Within hybrid DFT (HSE06), In on the As site (In_As) in wurtzite InAs is found to have an ε(+/0) − Ev of 0.30 eV and an Ec − ε(+/0) of 0.17 eV.
Within r²SCAN + spin-orbit coupling, Ni4Pt5 [I4/mmm] is found to have an orbital moment μL of Ni for spins parallel to the c axis of 0.035 μB and a Ni orbital moment for magnetization along the a axis of 0.043 μB.
Within r²SCAN+rVV10 with HSE06 band edges, the SiC (111)B [F4̄3m]/Zr₂N₂S (0001) interface is found to have a band offset VBM(film) − VBM(substrate) of 0.35 eV and a band offset CBM(film) − CBM(substrate) of 1.14 eV.
HfFeRh₄Zn₂ [P4/mmm, #123] was studied in r²SCAN + spin-orbit coupling, where its orbital moment μL of Hf for spins parallel to the c axis equals -0.007 μB, its orbital moment μL of Fe for spins parallel to the c axis equals 0.058 μB, its orbital moment μL of Rh for spins parallel to the c axis equals 0.018 μB, its Hf orbital moment for magnetization along the a axis equals -0.008 μB, its Fe orbital moment for magnetization along the a axis equals 0.061 μB and its Rh orbital moment for magnetization along the a axis equals 0.019 μB.
Within r²SCAN+rVV10, Cs₂Hg₂GeBr₄ [I4/mmm, #139] is found to have a main component Vzz of the EFG tensor at Hg of -22.4 ×10²¹ V/m² and a (Vxx − Vyy)/Vzz at the Hg site of 0.00.
Within B3LYP, spinel ZnFe₂O₄ [Fd3̄m, #227] is found to have a calculated bandgap of 2.79 eV. In the lab, it shows an optical gap of 1.9 eV.
Na₂C₂O₄ [P2₁/c, #14] (at a temperature of 300 K) was studied in DFT (r2SCAN), where its percentage of the inverse lifetime of heat-carrying phonons due to four-phonon collisions equals 22 and its Wigner coherence term as a percentage of total κL equals 15.
Within DFT (r2SCAN), Ba₆PtCu [R3̄, #148] is found to have a net spin moment μS from a spin-orbit calculation of 0.61 μB per formula unit.
Within r²SCAN+rVV10 with HSE06 band edges, F-43m AlP(110) on Pm-3m CsPbF3(110) (remark: this method missed its lab check) is found to have a band offset CBM(film) − CBM(substrate) of 0.34 eV.
Free holes in C₁₁H₉CuIN₃O [P1̄, #2] was studied in r²SCAN + spin-orbit coupling (remark: The undoped crystal's own electrons and holes change the coefficient by 10 μV/K or more up to 10¹⁹ per cm³ at 900 K, and the second set's often at heavier doping and lower temperature too. Those values, of which some even have their sign reversed, hang on the gap, and on giving electrons and holes the same relaxation time. r2SCAN usually makes a gap too narrow. HSE06 gives these bands a gap of 2.62 eV; The holes are so heavy that they may hop rather than move in bands, which the calculation assumes), where its Seebeck coefficient α for a doping density of 1e+21/cm³ at 300 K equals 71 μV K⁻¹.
Free holes in Sc₂GeO₅ [C2/c, #15] was studied in r²SCAN + spin-orbit coupling (remark: The holes are so heavy that they may hop rather than move in bands, which the calculation assumes), where its maximum PF/τ at 600 K equals 8.6 ×10¹⁰ W/(m K² s) and its maximum PF/τ at 900 K equals 9.5 ×10¹⁰ W/(m K² s).
MnSe2 [R-3m] was studied in r²SCAN + spin-orbit coupling, where its magnetic anisotropy constant K equals 1.07 MJ/m³, its magnetocrystalline anisotropy energy equals 0.43 meV per magnetic atom, its μ₀H_K equals 5.0 T, its magnetic hardness parameter √(K/(μ₀M_s²)) equals 2.14 and its theoretical maximum energy product equals 59 kJ/m³.
Ni [P6₃/mmc, #194] was studied in r²SCAN + spin-orbit coupling, where its magnetic anisotropy constant K equals -0.046 MJ/m³ and its magnetocrystalline anisotropy energy equals -0.0030 meV per magnetic atom. When Ni (cubic, Fm-3m) is measured, the magnetic anisotropy constant is -0.00548 MJ/m³ (298 K).
Within r²SCAN+rVV10 shifted to the HSE06 gap, Cs₂CuAuI₆ [I4/mmm, #139] is found to have a n at 589 nm of 1.81.
The 197Au Mössbauer spectrum of K2CuAuBr6 [I4/mmm] was studied in r²SCAN+rVV10, where its gold quadrupole splitting Δ equals 0.04 mm/s, its main component Vzz of the EFG tensor at Au equals 0.36 ×10²¹ V/m² and its (Vxx − Vyy)/Vzz at the Au site equals 0.00.
Within DFT (r2SCAN), LiNd2OsO6 [P21/c] is found to have a main component Vzz of the EFG tensor at Os of 3.13 ×10²¹ V/m² and a (Vxx − Vyy)/Vzz at the Os site of 0.75.
Ca₂ScNbO₆ [P2₁/c, #14] was studied in DFT (r2SCAN), where its electron polaron effective mass equals 2.0 m0.
Within r²SCAN+rVV10, a film of Sn (100) on ζ-Fe2N-structured Mo₂C (101) is found to have an interfacial cleavage energy of 2.25 J/m2, a work of adhesion (limited to the metal's work of cohesion) of 1.19 J/m2 and an equilibrium wetting angle θeq of 0 °.
CuMgP₄O₁₂ [C2/c, #15] (at a temperature of 300 K) was studied in DFT (r2SCAN), where its phonon thermal conductivity in the a direction inside one 100 nm grain equals 1.9 W/(m K), its phonon thermal conductivity in the b direction inside one 100 nm grain equals 2.0 W/(m K) and its phonon thermal conductivity in the c direction inside one 100 nm grain equals 2.0 W/(m K).
Within DFT (r2SCAN), La₂RhPt₃Sb₄ [P4̄m2, #115] is found to have a (Vxx − Vyy)/Vzz at the La site of 0.40.
Within DFT (r2SCAN), La₈IrIn₂ [C2/m, #12] is found to have a main component Vzz of the EFG tensor at Ir of 30.1 ×10²¹ V/m², a (Vxx − Vyy)/Vzz at the Ir site of 0.70, an absolute value of the nuclear quadrupole coupling constant of iridium of 595 MHz and a frequency of the uppermost Ir NQR line of 321 MHz.
Fe₂RuPt₈ [C2/m, #12] was studied in DFT (r2SCAN), where its (Vxx − Vyy)/Vzz at the Ru site equals 0.20.
NaPb₂AcSe₄ [I4/mmm, #139] was studied in r²SCAN+rVV10, where its root-mean-square displacement of sodium along the c axis at 298 K equals 0.152 Å, its √⟨u_⊥c²⟩ of Na at 298 K equals 0.147 Å, its root-mean-square displacement of lead along the c axis at 298 K equals 0.124 Å, its √⟨u_⊥c²⟩ of Pb at 298 K equals 0.126 Å, its root-mean-square displacement of actinium along the c axis at 298 K equals 0.104 Å and its √⟨u_⊥c²⟩ of Ac at 298 K equals 0.094 Å.
Tl₂CrCl₃F [Cmmm, #65] was studied in r²SCAN+U+rVV10 shifted to the HSE06 gap, where its refractive index at 589 nm for light polarized along a equals 2.14, its refractive index along the b axis at 589 nm equals 2.18 and its refractive index for 589 nm light polarised parallel to the c-axis equals 2.09.